First-principles data

[LDA] Si4C3Ge (space group Amm2), neutral Ge vacancy, 32-atom cell, from the pure elements (remark: doubtful: it includes the strain energy of another functional's geometry): ΔE_f = -0.56 eV
[HSE] MnZn3Te4 (space group P-42m), Bi substituting for Te, 1 in 16: calculated maximum gap around the Fermi energy = 1.363 eV, calculated gap between the highest occupied and lowest unoccupied levels = 0.000 eV, net spin magnetization integrated over the cell = 1 Bohr magnetons, largest on-site spin moment = 4.424 Bohr magnetons
[HSE] Ti4CSb2, film, in (001) orientation,, around 14 Å in thickness, indices relative to the ordered structure's axes: E_vac − E_F = 3.72 eV
[HSE] BaNi3Ga2 (space group No. 2), (001) facet, film thickness 13.9 Å: density of electronic states g(E) within roughly 0.2 eV on either side of the Fermi level = 0.453 states/eV per atom
[GGA-PBEsol] Ti2VO4 (space group No. 43), (100) facet, film thickness 4.7 Å: density of electronic states g(E) within roughly 0.2 eV on either side of the Fermi level = 0.403 states/eV per atom, largest on-site spin moment = 0.000 Bohr magnetons
[PET-OMat-S (machine-learned potential)] PdNi2Sn (space group No. 123): elastic stiffness c44 = 85.53 GPa, Poisson's ratio from the Hill-averaged bulk and shear moduli = 0.323
[HSE] MnIrCoAl (space group No. 216), (110) facet, film thickness 4.1 Å: calculated E_g = 0.00 eV
[r²SCAN] CoPTe (space group No. 29), (010) facet, film thickness 11.6 Å: ionization potential (IP) = 5.08 eV